{"formula": "C on O's site near the interface of amorphous SiO2 on amorphous InGaZnO4 (model 2)", "case": "6.6 Å into the amorphous InGaZnO4 from interface 1", "xc": "HSE06", "remark": "one site in one model; a metastable level; includes a wider rearrangement of the stack; an unsure charge correction; this method missed its lab check", "transition level above valence band of amorphous InGaZnO4 (+3/+2) [eV]": 1.61}
{"formula": "an O vacancy with added H near the interface of amorphous Al2O3 on amorphous InGaZnO4", "case": "2.0 Å into the amorphous Al2O3 from interface 2", "xc": "HSE06", "remark": "one site in one model; a metastable level; the passivant doesn't stay bonded at the defect; includes a wider rearrangement of the stack; this method missed its lab check", "transition level above valence band of amorphous InGaZnO4 (+2/+1) [eV]": 1.84}
{"formula": "V_O–F complex near the a-HfO2/a-InGaZnO4 interface", "case": "1.0 Å from interface 1 on the amorphous InGaZnO4 side", "xc": "HISS", "remark": "one site in one model; one charge is only metastable; the glass itself may hold the carrier; includes a wider rearrangement of the stack; the same calculation in HSE06 missed its lab check", "transition level above valence band of amorphous InGaZnO4 (+1/-1) [eV]": 4.40}